Crystal	Space group	System	Method	Remark	Result
rubidium silicide	P-62m	-	GW (G0W0 from PBEsol)	-	theoretical direct gap E_g,dir 2.456 eV
aluminium monoxide	Immm	-	DFT (PBEsol)	-	theoretical energy gap 1.80 eV
Rb2CdZrO4	I-4	-	MACE-MPA-0 (machine-learned potential)	-	lowest ω_opt(Γ) (< 0 if imaginary) 46.37 cm-1
Ba2AgAuO4	C2/m	on the lattice of Sr2AgAuO4	DFT (r2SCAN)	without LO-TO splitting	highest Γ-point phonon frequency 644 cm-1
Bi2GeO5	Cmc21	+1% biaxial strain in the (001) plane	DFT (r2SCAN)	-	distance from O to its farthest first-shell neighbor 2.808 Å; lattice strain perpendicular to the (001) planes -0.381 %
Cs2Al2As2S	C2/m	at 2 GPa	hybrid DFT (HSE06)	-	theoretical direct gap E_g,dir 2.487 eV
Sr4N2HI	R-3m	on the lattice of Ba4N2HI	DFT (r2SCAN)	-	lowest ω_opt(Γ) (< 0 if imaginary) 23.51 cm-1; mean electronic dielectric constant ε_∞ 4.718; zero-frequency electronic refractive index (directional average) 2.172; birefringence (n_e − n_o) -0.050
In3Al2P3Sb2	Imm2	-	hybrid DFT (HSE06)	-	maximum phonon frequency at Γ (simulation cell) 411.3 cm-1
CaCd2Ga2N4	Cm	on the lattice of CaMg2Ga2N4	DFT (PBEsol)	-	lowest ω_opt(Γ) (< 0 if imaginary) 67.57 cm-1
BaSrZnGe	Amm2	-	MS-B86bl	-	electronic density of states near the Fermi level (within about 0.2 eV) 0.652 states/eV per atom; mean magnitude of the group velocity on the Fermi surface 2.214 10⁵ m/s
AlInGa2Sb3As	Cm	-	LMBJ	doubtful	electron effective mass 0.16 m0
magnesium hafnate	R-3	-	HLE17	doubtful	electron effective mass 2.54 m0
indium(III) arsenate	Cmcm	-	hybrid DFT (HSE06)	-	theoretical energy gap 3.52 eV
HfNb5	Cmmm	on the lattice of TaNb5	PET-OMat-S (machine-learned potential)	-	lowest ω_opt(Γ) (< 0 if imaginary) 101.0 cm-1
CaMg2P2	P-3m1	-	DFT (r2SCAN)	-	hole effective mass m_h* harmonically averaged over directions 0.376 m0
KRbIn2As2O	Cm	+1.5% shear strain between [010] and [100]	PET-MAD-S 1.6 (machine-learned potential)	without LO-TO splitting	highest Γ-point phonon frequency 583 cm-1